Q: What does PET-MAD-S 1.6+D3(BJ) (machine-learned potential) give for a sheet of ordered Sn0.75Si0.25SSe (remark: doubtful: the cell and its end members may not have kept one structure)?
A: The alloy formation energy referenced to the corresponding SiSSe and SnSSe sheets is 34.58 meV/atom.

Q: What does r2SCAN give for a sheet of ordered Sn0.25Si0.75SSe (remark: doubtful: the cell and its end members may not have kept one structure)?
A: The alloy formation energy referenced to the corresponding SiSSe and SnSSe sheets is 45.63 meV/atom.